Calculated properties

compound & space group & method & mean density of states in a window of roughly ±0.2 eV centred on EF [states/eV per atom] & Fermi velocity averaged over the Fermi surface [10⁵ m/s] \\
\hline
rhombohedral Hf2AlC & R3m & r2SCAN meta-GGA & 0.273 & 5.730 \\
orthorhombic MoCo & Pmma & optB88-vdW & 0.950 & 3.770 \\